First-principles data

Q: What does transition-state theory on HSE06-D3(BJ)//r2SCAN+rVV10 give for the reaction AlCl3(g) → AlCl2* + Cl* (dissociative adsorption; AlCl2 goes to the N atom and Cl to the In atom) at two top atoms that face each other across a trough (bare In and bare N) on bare InN(10-10) surface (1.61 nm² cell) (remark: r2SCAN+rVV10 missed its lab check on barriers)?
A: The log₁₀ of the first-order rate constant for reaction from the adsorbed state, in s⁻¹, at 400 °C is 8.8, the log₁₀ of the first-order rate constant for reaction from the adsorbed state, in s⁻¹, at 550 °C is 9.5 and the log₁₀ of the first-order rate constant for reaction from the adsorbed state, in s⁻¹, at 700 °C is 9.9.

Task: estimate the B2GP-PLYP-D3(BJ)//ωB97X-D3(BJ) result for the gas-phase dissociative electron attachment e⁻ + La(NMe2)3 → La(NMe2)2 + NMe2⁻ (remark: not checked against measurements).
Answer: thermodynamic threshold (T = 0 K) 2.96 eV

Q: What does HSE06 on r2SCAN geometries give for heavily sulfur-doped germanium (Fd-3m, 3.12% of sites substituted, 1.4×10²¹ cm⁻³) (periodic array of neutral dopants, at the undoped r2SCAN lattice, no spin-orbit coupling, conduction band edge taken at L) (remark: not checked against measurements; its carriers are neither clearly free nor bound)?
A: The theoretical mean height above the valence band edge of the impurity band in the forbidden gap is 0.79 eV, the theoretical E_bottom(in-gap impurity band) − EV is 0.04 eV, the theoretical E_top − E_VBM for the impurity band in the gap is 1.07 eV, the occupied fraction of the impurity-derived gap states is 100 %, the fraction of the in-gap impurity band localized on S is 11 % and the fraction of the in-gap impurity band localized on the nearest neighbors of S is 38 %.

Q: What does r2SCAN+rVV10 give for the reaction O-H* + O-In(NMe2)2* → (O)2In(NMe2)* + HNMe2 (later ligand exchange; following O-H* + In(NMe2)3 → O-In(NMe2)2* + HNMe2; the grafted In is bonded to two O of the surface) on hydroxylated bixbyite In2O3(111) with 3.4 bridging OH/nm² (1.78 nm² cell)?
A: The transition-state interatomic distance of the H–N bond made in the reaction is 1.30 angstrom, the TS bond length of the O–H bond that is cleaved is 1.22 angstrom, the TS bond length of the In–N bond that is cleaved is 2.15 angstrom and the lower bound on the imaginary mode frequency at the first-order saddle point is 758 cm⁻¹.

Task: estimate the r2SCAN + Landauer transport result for W substituting for Ru at the Σ9 (221)[1-10] symmetric tilt grain boundary in CsCl-type RuAl (3.75 solute atoms per nm²) (remark: this method missed its lab check on pure metals' clean boundaries; may not be converged).
Answer: solute-induced increase in specific grain boundary resistance 0.856 fΩ m², specific resistance 1.71 fΩ m², mean electron reflection probability 70.2 % and Landauer–Büttiker conductance per unit area 0.4114 ×10¹⁵ S/m²

Q: What does LAK on r2SCAN geometries give for a Zn atom (bonded to 5 O; 3.30 Å from the defect) at an O vacancy (charge +2; the missing O was bonded to 2 Ga and 1 Zn; nearest metals Ga at 1.9 Å, Zn at 2.1 Å, Ga at 2.6 Å, Ga at 3.2 Å and Zn at 3.3 Å) in amorphous 1:3:2 indium-gallium-zinc oxide (remark: such values missed their lab check; a learned potential made the glass; the sign means little, as η is near 1)?
A: The ⁶⁷Zn quadrupole coupling constant (C_Q) is -11.3 MHz.

Task: estimate the DFT (r2SCAN) result for an O atom (bonded to 2 In and 1 Ga; 2.52 Å from the defect) at an O vacancy holding two H (charge 0; as two H on metals; the missing O was bonded to 1 In, 2 Ga and 1 Zn; nearest metals Ga at 2.0 Å, Ga at 2.2 Å, In at 2.3 Å, Zn at 2.8 Å and Ga at 3.4 Å) in amorphous 2:3:1 indium-gallium-zinc oxide (remark: such values missed their lab check; a learned potential made the glass).
Answer: NQCC C_Q for ¹⁷O 3.37 MHz and EFG tensor asymmetry 0.47

Task: estimate the DD-RSH-CAM result for a Ru_Al center in Al2SbAs [P-4m2] (an ordered alloy).
Answer: most positive thermodynamically stable charge state 1 e and lowest stable charge state q -1 e

Q: What does LAK on r2SCAN geometries give for an O atom (neighbours Ga at 1.87 Å (which has 4 O), Ga at 1.92 Å (4 O), In at 2.19 Å (5 O); 2.87 Å from the defect) at an O vacancy (charge +1; the missing O was bonded to 3 Ga; nearest metals Ga at 1.8 Å, Ga at 2.1 Å, Ga at 3.0 Å, Zn at 3.1 Å and Ga at 3.5 Å) in amorphous 1:4:1 indium-gallium-zinc oxide (remark: a learned potential made the glass; this form is never the stable one in HSE06)?
A: The site-projected s spin magnetisation (PAW sphere) is 0.007 electrons and the l = 1 projected spin population in the atom's PAW augmentation sphere is 0.037 electrons.

Task: estimate the r2SCAN molecular dynamics result for one impact of a neutral 50 eV Kr atom on bare Si(100), with buckled dimers (p(2×2)) (incident along the normal, aimed at a point 0.1 Å from the highest Si atom, on a line that passes 0.10 Å from Si at the top and 1.82 Å from Si 1.4 Å below the top, slab at 0 K, at the moment of the greatest force on the projectile) (remark: one trajectory, not a mean).
Answer: total force on the impinging particle 42.9 eV/Å, distance between the projectile and the nearest Si atom 1.59 angstrom and kinetic energy of the projectile 25.81 eV

Task: estimate the HISS + transition-state theory with a kT/h prefactor result for a near-interface Si dangling bond backed by three Si, SiO2 on Si(001) (0.7 Å into the Si from interface 2, total charge +1, reaction: Si-H → bare Si + H in a nearby bond) (remark: one path at one site in one model; the products have a lower arrangement; the same calculation in HSE06 missed its lab check).
Answer: log10(k_rev/s⁻¹) with zero-point energy correction at 125 °C 8.1 and log10(k_rev/s⁻¹) with zero-point energy correction at 400 °C 10.3

Q: What does transition-state theory on RPBE with PBEsol's prefactor give for an isolated Sn adatom at the A-type step (square microfacet) of Hf(0001) (remark: the same calculation in r2SCAN+rVV10 missed its lab check on barriers; the slab's magnetism may be an artefact; the prefactor is assumed, and may be tenfold off)?
A: The exchange-mediated step-descent rate per path, 25 °C is 130000 s⁻¹, the exchange-mediated step-descent rate per path, 100 °C is 3.5e+06 s⁻¹, the exchange-mediated step-descent rate per path, 250 °C is 1.5e+08 s⁻¹ and the exchange-mediated step-descent rate per path, 400 °C is 1.2e+09 s⁻¹.

Task: estimate the HSE06 on r2SCAN geometries result for an In atom (bonded to 5 O; 3.67 Å from the defect) at interstitial H (charge +1; as a hydroxyl; nearest metals In at 2.5 Å, Zn at 2.5 Å, Zn at 2.8 Å, In at 2.9 Å and In at 3.0 Å) in amorphous 3:2:1 indium-gallium-zinc oxide (remark: such values missed their lab check, which had only other elements; a learned potential made the glass).
Answer: C_Q(¹¹⁵In) -242 MHz

Q: What does DD-PBE0 on r2SCAN geometries give for interstitial Mo in amorphous TiSi2O6 (charge +2, mean over cells) (remark: not checked against measurements; a learned potential made the glass)?
A: The activation barrier for moving 10 Å from the ground-state site is 2.61 eV.

Q: What does ωB97M-V//ωB97X-D3(BJ) give for the gas-phase dissociation W(CO)5(SMe2)⁺ → W(CO)5 + Me2S⁺ (remark: not checked against measurements; far from the other functionals)?
A: The reaction energy for dissociation at 0 K is 2.98 eV.

Q: What does optB88-vdW//rev-vdW-DF2 give for the reaction SiH2Cl2* → SiH2Cl* + Cl* on Ni-terminated δ-Ni2Si(100) (axes b < a < c) precovered with 2.9 CH2CHCH2 per nm² (1.05 nm² cell) (remark: not checked against measurements; the layer rearranges into a higher form than its reference, and a lower one may exist)?
A: The reaction energy at infinite separation of the adsorbed species is -0.23 eV.